Computed values

We ran RPBE//rev-vdW-DF2 on the loss of one O atom from adsorbed CH2CHCH2O to the Cu(111) surface, leaving CH2CHCH2* and O* (remark: not checked against measurements) and found that its reaction energy for separately adsorbed reactants and products is 0.27 eV.
When the reaction Mo(N(CH3)2)* → Mo(CH3NCH2)* + H* on Mo(110) is calculated with r2SCAN+rVV10//rev-vdW-DF2 (remark: this method puts whole depositions too far uphill), the reaction energy for separately adsorbed reactants and products is -0.87 eV.
When SiHCH2CHCH2(ads) → SiCH2CHCH2(ads) + H(ads) on Si-terminated NiSi2(111) is calculated with RPBE//rev-vdW-DF2 (remark: not checked against measurements), the reaction energy for separately adsorbed reactants and products is 0.13 eV.
When the reaction MoO2Cl2 → MoO2Cl* + Cl* at a full inhibitor layer of pivalic acid (bound by tBuCOOH → C5H9O2* + ½ H2; 3.9 per nm²) on clean (100) surface of TiN (1.78 nm² supercell) is calculated with r2SCAN+rVV10 (remark: not checked against measurements; a product has no bond to the surface, and might desorb; the reference layer relaxed to a lower form), the reaction energy from the separated reactants to the adsorbed products is 0.58 eV.
When the etch step (*Cl)2(*N)AlCl → the surface without it + AlCl3(g) (AlCl3 leaving; once the site has reacted with 3 Cl2) on adsorbate-free AlN(10-10) (0.93 nm² surface cell) is calculated with ωB97M-V//r2SCAN+rVV10 (remark: not checked against measurements), the reaction energy to the separated products is 2.61 eV.
We ran HSE06-D3(BJ)//r2SCAN+rVV10 on the reaction C(CH3)3* → H* + CH2C(CH3)2(g) (β-hydride elimination; the group's β H atom goes to a surface Ge atom that is two bonds from its site) at the two atoms of one dimer (Ge-C(CH3)3 and Ge-H) on otherwise clean 1 ML Ge/Si(001)-(2×1) (2.36 nm² surface cell) (remark: not checked against measurements; a state with two lone dangling bonds may have a lower, spin-polarized form; its electronic state is in doubt) and found that its reaction energy to the separated products is 2.01 eV and its E_des of the gaseous product is 1.07 eV.
We ran rev-vdW-DF2 on the reaction CH3CCH* → CH3C* + CH* on Al/Ni-terminated NiAl(110) (remark: not checked against measurements) and found that its reaction energy for separately adsorbed reactants and products is 0.70 eV.
When the reaction Ru(PF2)2(PF3)2* → Ru(PF2)(PF3)2* + PF2* on Ru(0001) is calculated with optB88-vdW//rev-vdW-DF2 (remark: this method puts whole depositions too far uphill), the reaction energy for separately adsorbed reactants and products is 0.15 eV.
We ran RPBE//r2SCAN+rVV10 on the etch step (*N)2SiF2 + HF(g) → (*N)SiF3 + *NH (HF breaking the Si-N back bond; once the site has reacted with 1 HF) on Si3N4 (amorphous, surface NH2: 4.3 nm⁻², surface NH: 4.3 nm⁻²) (reacting Si: initial d(Si-F) = 1.59, 1.61 Å, d(Si-N) = 1.73, 1.75 Å, 1.73 Å bond broken, 1.16 nm² supercell) (remark: not checked against measurements; one patch of a glass that a learned potential made; one site of one small amorphous model; other bonds change too; the surface is metastable, as it has a lower form) and found that its E(product) − E(separated reactants) at the best site found is -1.12 eV.
When the reaction Rh(hfac)* → Rh(CF3C(O)CC(CF3)O)* + H* on Rh(111) (hfac: hexafluoroacetylacetonate) is calculated with RPBE//rev-vdW-DF2 (remark: this method puts whole depositions too far uphill), the reaction energy for separately adsorbed reactants and products is 0.07 eV.
When the loss of one B atom from adsorbed BOH to the W(110) surface, leaving OH* and B* is calculated with r2SCAN+rVV10//rev-vdW-DF2 (remark: not checked against measurements), the reaction energy for separately adsorbed reactants and products is -0.12 eV.
We ran HSE06-D3(BJ)//r2SCAN+rVV10 on the reaction Mo(CO)6 → Mo(CO)5* + CO at a full inhibitor layer of butylamine (bound by BuNH2 + OH* → C4H10N* + H2O; 3.6 per nm²) on OH-terminated amorphous Al2O3 (7.2 OH nm⁻²) (1.11 nm² supercell) (remark: not checked against measurements; one patch of a glass that a learned potential made; the separated products may be too high; the slab has a lower form) and found that its reaction energy from the separated reactants to the separated products is 0.68 eV.
We ran optB88-vdW//r2SCAN+rVV10 on the reaction O-H* + HfCp(NMe2)3 → O-Hf(NMe2)3* + CpH (HfCp(NMe2)3 = (cyclopentadienyl)tris(dimethylamido)hafnium) on amorphous Si2N2O surface model with NH2, OH and NH groups at respective areal densities of 1.7, 3.4 and 3.4 nm⁻² (1.18 nm² supercell) (remark: not checked against measurements; its edge-sharing tetrahedra may be unusually reactive; one patch of a glass that a learned potential made; the slab has a lower form) and found that its reaction energy from the separated reactants to the separated products is -0.95 eV.
When the reaction AlH2(N(CH3)3)* → AlH(N(CH3)3)* + H* on Al/Co-terminated CoAl(110) is calculated with RPBE//rev-vdW-DF2 (remark: this method puts whole depositions too far uphill), the reaction energy for separately adsorbed reactants and products is -0.40 eV.
When the etch step (*CH2)(*O)2SiF + HF(g) + NH3(g) → (*CH2)(*O)SiF2 + *OH + NH3(g) (HF breaking the Si-O back bond, with NH3 as the proton's relay; CH2 in place of one of the site's O neighbours) on hydroxylated (101) face of α-cristobalite (SiO2) bearing 4.9 Q³ silanols per nm² (1.63 nm² surface cell) is calculated with HSE06-D3(BJ)//r2SCAN+rVV10 (remark: not checked against measurements), the reaction energy from separated reactants to separated products is 0.27 eV, the reaction energy from separated reactants to separated products at the most favorable site found is -0.29 eV and the final-state energy relative to the separated reactants (products still adsorbed) is -0.32 eV.
We ran r2SCAN+rVV10 on the reaction Si-C + HCl → Si-Cl + H-C of one molecule with one Si-C bond in a-SiCN:H with 39 at.% H (modeled as Si36N22C28H54) (minimum encountered when sampling such bonds) (remark: this method missed its lab check on reaction energies; the glass is a bond-switching model) and found that its energy change on reaction, starting from the free gas and the gas-free glass (negative when favoured) is -2.14 eV.
When the dissociation of adsorbed SiH2Cl2 into adsorbed SiH2Cl and Cl on the I-covered, Si-terminated NbSi2(10-12) surface (5.2 I nm⁻²) (surface cell area 1.53 nm²) is calculated with rev-vdW-DF2 (remark: not checked against measurements; the surface itself rearranges), the reaction energy for separately adsorbed reactants and products is -0.58 eV.
When the surface reaction Al(N(CH3)2)[MeC(NMe)2]* → Al(N(CH3)2)* + MeC(NMe)2* on IrAl(110) terminated by Al and Ir (Me-amd: N,N'-dimethylacetamidinate) is calculated with r2SCAN+rVV10//rev-vdW-DF2 (remark: this method puts whole depositions too far uphill), the reaction energy for separately adsorbed reactants and products is 0.30 eV.
When the reaction Si-N + HF → Si-F + H-N of one molecule with one Si-N bond in amorphous phase of Si4O5N2 (for one 1.62 Å Si–N bond chosen for its low-energy transition state, attacked Si coordinated by 4 N, leaving N by 2 Si, Si–N–Si angle 142°) is calculated with r2SCAN+rVV10 (remark: this method missed its lab check on reaction energies; a learned potential made the glass; the attacked bond doesn't fully break), the energy change on reaction, starting from the free gas and the gas-free glass (negative when favoured) is -1.65 eV.
When the reaction Zn(acac)* → Zn* + acac* on Ni(111) (acac: acetylacetonate) is calculated with RPBE//rev-vdW-DF2 (remark: this method puts whole depositions too far uphill), the reaction energy for separately adsorbed reactants and products is 1.12 eV.
We ran ωB97M-V//r2SCAN+rVV10 on the etch step *Zn + *OH + HF(g) → *Zn-F + H2O(g) (HF turning OH into H2O) on hydroxylated wurtzite ZnO(0001), with 5.6 bridging OH per nm² (1.08 nm² cell) (remark: not checked against measurements; the polar slab has an unscreened field; the product is barely a minimum) and found that its E(adsorbed products) − E(separated reactants) is -1.18 eV and its desorption energy (E_des) of the gas-phase product is 0.77 eV.
We ran rev-vdW-DF2 on the loss of one H atom from adsorbed CH3CHO to the Ir(211) surface, leaving CH3CO* and H* (remark: not checked against measurements) and found that its reaction energy for separately adsorbed reactants and products is -0.81 eV.
When *MoCl2 + *H → *MoCl + *HCl over Mo/N-terminated β-phase Mo2N(001) is calculated with optB88-vdW//rev-vdW-DF2 (remark: this method puts whole depositions too far uphill), the reaction energy for separately adsorbed reactants and products is 2.30 eV.
When the elementary step AlH(CH3)2Cl* + * → AlH(CH3)2* + Cl* on θ-CuAl2(001) with Al termination is calculated with optB88-vdW//rev-vdW-DF2 (remark: this method puts whole depositions too far uphill; an adsorbate has partly split), the reaction energy for separately adsorbed reactants and products is 0.10 eV.
When the reaction MoCp2H2 → C10H11Mo* + H* (by C-H scission; MoCp2H2 = bis(cyclopentadienyl)dihydridomolybdenum) on clean (111) facet of Pt (1.07 nm² supercell) is calculated with rev-vdW-DF2//r2SCAN+rVV10 (remark: not checked against measurements; its electronic state is in doubt), the reaction energy from the separated reactants to the adsorbed products is -3.08 eV.
We ran rev-vdW-DF2 on SiIN(CH3)2* → SiN(CH3)2* + I* on Si-terminated TiSi(210) (b < c < a) (remark: not checked against measurements) and found that its reaction energy for separately adsorbed reactants and products is 0.02 eV.
We ran rev-vdW-DF2 on NH3* + O* -> NH2* + OH* on Co/Si-terminated CoSi (100) (remark: not checked against measurements) and found that its reaction energy for separately adsorbed reactants and products is -0.12 eV.
We ran optB88-vdW//rev-vdW-DF2 on the reaction TiI4* + Si* → TiI3* + SiI* on Si-terminated C49-TiSi2(021) (axes a < c < b) (remark: this method puts whole depositions too far uphill; the surface itself rearranges) and found that its reaction energy for separately adsorbed reactants and products is -0.18 eV.